Simulation summary

Q: What does r2SCAN give for a neutral Ni vacancy (12-fold site) in Ni6BSi2 (space group P31m) (27-atom cell)?
A: The density of states within about 0.4 eV of the Fermi level is 0.453 states/eV per atom.

Q: What does HSE06 give for a neutral platinum-site vacancy (site 4 of 4) in AgPt9Y2 (space group P4/mmm) (24-site supercell)?
A: The density of states within about 0.4 eV of the Fermi level is 0.596 states/eV per atom.

Task: estimate the r2SCAN result for ZrIr4Sn6 (space group I-42m).
Answer: density of states within about 0.4 eV of the Fermi level 0.385 states/eV per atom

Task: estimate the HSE06 result for Al substituting for Mg in Mg2WPd9 (space group P4/mmm) (1 in 8).
Answer: density of states within about 0.4 eV of the Fermi level 0.346 states/eV per atom

Task: estimate the LDA result for an iodine-on-selenium substitution in W3NbS7Se (space group P3m1) (1 of 4 replaced).
Answer: density of states within about 0.4 eV of the Fermi level 0.181 states/eV per atom

Task: estimate the LDA result for a nickel-on-hafnium substitution in NaCl-type hafnium carbide (1 of 16 replaced).
Answer: density of states within about 0.4 eV of the Fermi level 0.211 states/eV per atom

Task: estimate the PBEsol result for a boron-on-nitrogen substitution in Zn3Hf3N (space group Fd-3m) (1 of 4 replaced).
Answer: density of states within about 0.4 eV of the Fermi level 0.552 states/eV per atom

Task: estimate the r2SCAN result for Rh6MgSi4 (space group P-6m2).
Answer: density of states within about 0.4 eV of the Fermi level 0.361 states/eV per atom

Task: estimate the PBEsol result for In3RhMg12 (space group P4/mmm).
Answer: density of states within about 0.4 eV of the Fermi level 0.401 states/eV per atom

Task: estimate the PBEsol result for a hydrogen-on-nitrogen substitution (next to 2 Nb and 4 Ta) in Nb2TaN3 (space group P2_1/m) (1 of 12 replaced).
Answer: density of states within about 0.4 eV of the Fermi level 0.339 states/eV per atom

Task: estimate the PBEsol result for a silicon-on-oxygen substitution (next to 1 Al and 2 W) in AlWO4 (space group Cmmm) (with 6.25% silicon) (remark: doubtful: the average over energy may be far from the value at the Fermi level itself, and can even change the other way).
Answer: density of states within about 0.4 eV of the Fermi level 0.178 states/eV per atom

Q: What does r2SCAN give for a rhenium-on-germanium substitution in A15 Mo3Ge (1 of 8 replaced)?
A: The density of states within about 0.4 eV of the Fermi level is 0.586 states/eV per atom.

Task: estimate the PBEsol result for a neutral titanium-site vacancy (site 1 of 5) in CrTi5C2N4 (space group P1) (24-site supercell).
Answer: density of states within about 0.4 eV of the Fermi level 0.344 states/eV per atom, spin polarisation near the Fermi level 16.60 %, net spin moment of the cell 3.672 μB and largest spin moment on one atom 1.691 μB

Task: estimate the HSE06 result for a silicon-on-germanium substitution in beta-molybdenum digermanide (space group I4/mmm) (1 of 18 replaced).
Answer: density of states within about 0.4 eV of the Fermi level 0.103 states/eV per atom

Task: estimate the vdW-DF-C09 result for a neutral magnesium-site vacancy (site 1 of 3) in BiRh6Mg5 (space group C2/m) (36-site supercell).
Answer: density of states within about 0.4 eV of the Fermi level 0.504 states/eV per atom

Task: estimate the r2SCAN+D3(BJ)-ATM result for a neutral O interstitial in Y5InGa2 (space group I4/mcm) (32-atom cell).
Answer: density of states within about 0.4 eV of the Fermi level 0.724 states/eV per atom

Q: What does MS-PBEl give for Heusler Fe2MnSi?
A: The density of states within about 0.4 eV of the Fermi level is 0.718 states/eV per atom, the spin polarisation near the Fermi level is 98.27 % and the largest spin moment on one atom is 2.598 μB.

Task: estimate the HSE06 result for Co9Ir5 (space group P3m1).
Answer: density of states within about 0.4 eV of the Fermi level 0.359 states/eV per atom, spin polarisation near the Fermi level -18.91 % and largest spin moment on one atom 2.348 μB

Task: estimate the r2SCAN+rVV10 result for a neutral N vacancy (site 2 of 2) in Zr8Ga4CN3 (space group P-3m1) (48-atom cell).
Answer: density of states within about 0.4 eV of the Fermi level 0.395 states/eV per atom

Q: What does HSE06 give for a hafnium-on-titanium substitution in IrMoTiZr (space group F-43m) (1 of 8 replaced)?
A: The density of states within about 0.4 eV of the Fermi level is 0.584 states/eV per atom.

Task: estimate the HSE06 result for PdRh4V5 (space group P4/mmm) (remark: doubtful: the k-mesh, or the interpolation on it, may be too coarse).
Answer: density of states within about 0.4 eV of the Fermi level 0.781 states/eV per atom

Q: What does SCAN+rVV10 give for Mg substituting for In in TiIrRhIn (space group I-4m2) (1 in 8)?
A: The density of states within about 0.4 eV of the Fermi level is 0.287 states/eV per atom.

Task: estimate the HSE06 result for a neutral nitrogen-site vacancy (site 2 of 2) in Ti8C2N3 (space group C2/m) (26-site supercell).
Answer: density of states within about 0.4 eV of the Fermi level 0.428 states/eV per atom

Q: What does PBEsol+SOC give for Zr substituting for La (18-fold site) in LaCo4B (space group P6/mmm) (1 in 6)?
A: The density of states within about 0.4 eV of the Fermi level is 1.146 states/eV per atom, the net spin moment of the cell is 18.34 μB, the largest spin moment on one atom is 1.500 μB and the largest orbital moment on one atom, in size is 0.124 μB.

Q: What does LDA give for CuNb4Si (space group P4/mcc)?
A: The density of states within about 0.4 eV of the Fermi level is 0.894 states/eV per atom.

Q: What does LDA give for Ni4La2GeP3 (space group Cmm2)?
A: The density of states within about 0.4 eV of the Fermi level is 0.529 states/eV per atom.

Task: estimate the OFR2 result for Rh2CuAl8 (space group C2/m).
Answer: density of states within about 0.4 eV of the Fermi level 0.297 states/eV per atom

Task: estimate the r2SCAN result for a germanium-on-silicon substitution (4-fold site) in GaAu4La2Si3 (space group P-4m2) (1 of 12 replaced).
Answer: density of states within about 0.4 eV of the Fermi level 0.341 states/eV per atom

Q: What does r2SCAN give for NiPtGe (space group P4/nmm)?
A: The density of states within about 0.4 eV of the Fermi level is 0.215 states/eV per atom.

Task: estimate the PBEsol result for a neutral strontium-site vacancy in Cu4Sr2GeAs3 (space group P-4m2) (30-site supercell).
Answer: density of states within about 0.4 eV of the Fermi level 0.354 states/eV per atom

Q: What does r2SCAN+D3(BJ) give for a neutral molybdenum antisite on the tin site (9-fold site) in Sn5Mo (space group I4/mcm) (24-site supercell)?
A: The density of states within about 0.4 eV of the Fermi level is 0.422 states/eV per atom.

Task: estimate the r2SCAN result for a neutral tin-site vacancy in BiSnAg2Te4 (space group P2/m) (32-site supercell).
Answer: density of states within about 0.4 eV of the Fermi level 0.395 states/eV per atom